Simulation summary

compound; symmetry; case; theory; remark; E_form [eV atom⁻¹]; measured
Be2CuAlTe4; I-42m, #121; -; DFT-PBEsol; -; -0.30; -
Ta2Zn2C; R-3m; -; DFT (r2SCAN); -; -0.26; -
Mg2PtAl; P6_3/mmc, #194; -; DFT-PBEsol; -; -0.69; -
HfCo2Ga; P42/mmc; -; DFT-PBEsol; -; -0.39; -
Y2CuO4; I4/mmm, #139; -; DFT (r2SCAN); -; -2.96; -
Li4IrO4; I4/m, #87; -; BEEF-vdW; not the ground state; -1.63; -
TiFeNiAl; F-43m, #216; -; PET-OMat-S (machine-learned potential); -; -0.52; -
KLuTe2; R-3m, #166; -; MACE-MPA-0 (machine-learned potential); -; -1.38; -
Mg2ZrAu; I4/mmm, #139; -; r²SCAN+rVV10; doubtful: it includes the strain energy of another functional's geometry; -0.32; -
InTlF6; P3; -; hybrid DFT (HSE06); -; -2.26; -
Li4ZnP2; R-3m, #166; -; DFT (r2SCAN); -; -0.68; -
MnCoCd2; P4/mmm, #123; -; PET-OMat-S (machine-learned potential); -; 0.28; -
Ti2InAl; P4/mmm, #123; -; MACE-MPA-0 (machine-learned potential); -; -0.29; -
SnHg4SeTe4; I4/mmm, #139; -; PET-MAD-S 1.6 (machine-learned potential); -; -0.14; -
GaAl5SbAs5; Pmm2, #25; -; PBEsol+D3(BJ); doubtful: it includes the strain energy of another functional's geometry; -0.28; -
In5GaN3As3; Cm, #8; -; DFT (r2SCAN); -; -0.10; -
Sc2InGaO6; R-3; R-3 order with 33% unlike pairs; DFT (LDA); doubtful: it includes the strain energy of another functional's geometry; -2.88; -
Rb3NbSeTe3; R3m, #160; -; PET-OMat-S (machine-learned potential); -; -0.88; -
Mg2Sn2P3As; C2; -; DFT (LDA); -; -0.27; -
Sr2Sc2Se5; Ima2, #46; -; DFT-PBEsol; -; -1.77; -
CuCN2; P6_3/mmc, #194; -; PET-OMat-S (machine-learned potential); -; 0.31; -
C26H26Br2N2S3; P-1, #2; -; DFT (LDA); doubtful: it includes the strain energy of another functional's geometry; -0.06; -
Pb2ZnWO6; I4/m, #87; -; rSCAN; doubtful: it includes the strain energy of another functional's geometry; -1.83; -
Cu3RuF7; Cm; -; SevenNet-l3i5 (machine-learned potential); -; -1.40; -
Fe6TlSn; P4/mmm, #123; -; OFR2; doubtful: it includes the strain energy of another functional's geometry; 0.27; -
Cd3Be2Se4Te; R3m; -; BEEF-vdW; -; -0.46; -
MgLaAlO4; Aem2, #39; -; SevenNet-l3i5+D3(BJ) (machine-learned potential); -; -2.97; -
LiNi2; Imma, #74; -; MACE-MPA-0 (machine-learned potential); -; 0.02; -
Ba5Sb2OSe; P4/mmm, #123; -; revTPSS; doubtful: it includes the strain energy of another functional's geometry; -1.69; -
LiAgCuTaTe4; P222, #16; -; DFT-PBEsol; -; -0.33; -
Ni3Sb; P6_3/mmc, #194; -; DFT-PBEsol; -; -0.17; Ni3Sb (δ, Pmmn): formation enthalpy = -75.3 kJ/mol
Co2PdPtNi5; P-1, #2; P-1 order with 100% unlike pairs; DFT-PBEsol; doubtful: it relaxed to a cell whose proportions differ from the given one's by over 8%; 0.00; -